Simulation summary

BePt5Ta (112) (P4/mmm) by r²SCAN -> work function φ 5.32 eV
B2Co2La (105) (I4/mmm), spin-restricted by r²SCAN -> work function φ 2.92 eV